Simulation summary

Within r2SCAN meta-GGA, Hf4RhZn in P4/mmm, No. 123 is found to have a real relative permittivity (n² − k²) at 633 nm of 7.5 and an ε2 at 633 nm of 21.